First-principles data

Within r2SCAN ΔSCF on r2SCAN+rVV10 geometries, a surface Mo atom (bonded to H, 2 O and 10 Mo; 1.1 Å below the adsorbate-free surface's top heavy atom) beside reacted SiH3(NiPr2) (split into C6H16NSi (on O) and H (on Mo)) on Mo(110) with one threefold-site O atom per two top-layer Mo atoms (2×1 periodicity) (adsorbate coverage of 0.89 per nm²) (remark: its lab check passed, but had no case like this; other products may be lower) is found to have a Mo 3d5/2 core-electron binding energy (CEBE) from E_F on a scale anchored to one measured line of 228.18 eV, a XPS chemical shift of Mo 3d5/2 from the substrate component of 0.28 eV, a Mo 3d5/2 CLS in the initial-state approximation, relative to the substrate peak of 0.40 eV and a relaxation contribution to the Mo 3d5/2 chemical shift with respect to the substrate peak of -0.12 eV.